DFT results

anatase (titanium dioxide), point defect Ge_Ti, charge +1, spin 1/2, about Cs symmetry, nucleus: Ti with 6 O at 1.87 to 2.30 Å, 2.3 Å from the atom with the most spin / hybrid DFT (HSE06) / isotropic ⁴⁷Ti hyperfine coupling a 1.55 MHz / axial ⁴⁷Ti hyperfine coupling b (A∥ = a + 2b) 0.03 MHz / quadrupole coupling eQVzz/h of ⁴⁷Ti 27.6 MHz / field-gradient asymmetry η 0.31 / net spin on the atom (in its Voronoi cell) -0.009 electrons / net s spin on the atom (in its PAW sphere) -0.001 electrons